Calculated properties

compound	method	shortest N–Ni bond length between adsorbate and surface [Å]	shortest N–Si bond length between adsorbate and surface [Å]	maximum C-N bond length within the adsorbate [Å]	intra-adsorbate C–C bond length [Å]
CH3NC(CH3)N on the Ni/Si-terminated NiSi(010) surface (b < a < c setting)	rev-vdW-DF2	1.96	1.83	1.46	1.50